Q: What does r2SCAN meta-GGA give for the (11-20) surface of Ca2LaAg2Ge2 [R-3m] (4.6 Å film)?
A: The work function is 3.06 eV.

Q: What does r2SCAN meta-GGA give for a (001) slab of Ag2ClF2 [Fddd] (film 7.1 angstroms in thickness)?
A: The work function is 6.58 eV.